{"compound": "monoclinic HfO2(010) slab contacted on both sides by TiN(001)", "system": "Ti atom (bonded to 1 H at 1.71 Å and 6 N at 2.11 to 2.17 Å; bonded to the added H; 2.1 Å into the electrode from the electrode's outer plane) at interstitial H (3.1 Å into the electrode from the electrode's outer plane) in a stack", "method": "r²SCAN ΔSCF", "remark": "atoms' shifts narrowly missed their lab check; one small model of the interface; the stack has a lower, rebuilt form", "Ti 2p chemical shift relative to the same atom in the absence of the defect [eV]": -0.02}